Crystal, Symmetry, Method, Width of the hyperbolic frequency range [eV], Average interband ε₂ between 800 and 2500 nm
Ba2Ag5Zn5, Pmmm, r2SCAN, 0.00, 37
AgCuLa, C2/m, r2SCAN, 0.00, 42
Ni4CaB, P6/mmm, r2SCAN, 0.00, 41
CuCa6N, C2/m, r2SCAN+rVV10, 0.00, 23
YPd2In2, P4/nmm, r2SCAN, 0.00, 40
CaAuGaAl, C2/m, r2SCAN, 0.00, 25
nickel germanide, P6_3/mmc, r2SCAN, 0.20, 20
GaCu3La2, Imm2, r2SCAN, 0.00, 49
Ni3La2Si, Fmmm, r2SCAN, 0.00, 48
AlAgY, Pnma, r2SCAN, 0.00, 35
Cu2AgGeS4, I-42m, r2SCAN, 0.00, 4.7
Cu2LaCa, P6_3/mmc, r2SCAN, 0.00, 27
Zn5Mg12Ba2, R-3m, r2SCAN, 0.00, 54
Y4Mg3Au, P4/mmm, r2SCAN, 0.00, 26
Ir3La7, P6_3mc, r2SCAN, 0.00, 47
Al8Ag3Ca3, Immm, r2SCAN, 0.00, 32
Zn2Y, Imma, r2SCAN, 0.00, 38
Sn4In3AuBa2, P-4m2, r2SCAN, 0.22, 25
In2Mg5, Cmcm, r2SCAN, 0.00, 58
Rh9La2Sr, R-3m, r2SCAN, 0.00, 53
Ga3AuSr, I4mm, r2SCAN, 0.00, 27
Ni3TiY2Ge4, P-4m2, r2SCAN, 0.00, 30
Al4Cu4Sr, I4/m, r2SCAN, 0.00, 36
Ta2Nb3Al, Cmmm, r2SCAN, 0.00, 54